DFT results

We ran r2SCAN+D3(BJ) on cadmium carbodiimide (R-3m, No. 166) and found that its onset of strong absorption (10 per μm) is 4.411 eV, its reflectance at 589 nm is 13.32 %, its refractive index at 589 nm is 2.150, its extinction coefficient at 589 nm is 0.000, its refractive index at 193 nm is 1.984 and its extinction coefficient at 193 nm is 1.248.
When K6OSeS (P3m1, No. 156) (1/1 superlattice) is calculated with mTASK, the onset of strong absorption (10 per μm) is 6.934 eV, the reflectance at 589 nm is 4.979 %, the refractive index at 589 nm is 1.575, the extinction coefficient at 589 nm is 0.000, the refractive index at 193 nm is 1.932 and the extinction coefficient at 193 nm is 0.036.
We ran HLE16 on PbSeS (P2/m) (1 + 1 superlattice) and found that its onset of strong absorption (10 per μm) is 1.696 eV, its reflectance at 589 nm is 24.87 %, its refractive index at 589 nm is 2.888, its extinction coefficient at 589 nm is 0.509, its refractive index at 193 nm is 1.393 and its extinction coefficient at 193 nm is 1.736.
When Cd3S2Se (Cc, No. 9) is calculated with DFT (r2SCAN), the onset of strong absorption (10 per μm) is 2.987 eV, the reflectance at 589 nm is 19.15 %, the refractive index at 589 nm is 2.531, the extinction coefficient at 589 nm is 0.229, the refractive index at 193 nm is 2.116 and the extinction coefficient at 193 nm is 1.711.